DFT results

transition-state theory on HSE06-D3(BJ)//r2SCAN+rVV10 run on Si(111) surface with each topmost Si atom bonded to one H atom, etch step (*Si)SiHCl2 → *SiH + SiCl2(g) (SiCl2 leaving), 1.15 nm² cell (remark: r2SCAN+rVV10 missed its lab check on barriers) finished: log10 of the rate constant of crossing the barrier in s⁻¹ (25 °C) = -20.2, log10 of the rate constant of crossing the barrier in s⁻¹ (250 °C) = -6.0, log10 of the rate constant of crossing the barrier in s⁻¹ (600 °C) = 1.7